CsNiH (Cmcm)
functional: HSE06 hybrid DFT
remark: doubtful
theoretical band gap: 0.64 eV

SrNi$_{2}$Al (#166)
functional: HSE06 hybrid DFT
theoretical band gap: 0.00 eV